Computed values

We ran DFT-HSE06 on KB₅O₇(OH)₂·H₂O (P2₁/c) and found that its calculated band gap is 8.16 eV.
When C₁₃H₁₃N₅S (P1̄) is calculated with DFT-HSE06, the calculated band gap is 3.60 eV.